First-principles data

PET-OMat-S (machine-learned potential) gives In4As3P in P-43m a lowest optical phonon at the zone centre (negative if imaginary) of 54.42 cm⁻¹.